hexagonal Si3N4 (10-10) covered by orthorhombic Ag2O3 (110) by r²SCAN+rVV10 with HSE06 band edges => valence offset (film less substrate) 0.222 eV, conduction offset (film less substrate) -3.87 eV
monoclinic BiVO4 (010) covered by rhombohedral CaCN2 (01-12) by r²SCAN+rVV10 with HSE06 band edges => valence offset (film less substrate) 1.57 eV, conduction offset (film less substrate) 3.28 eV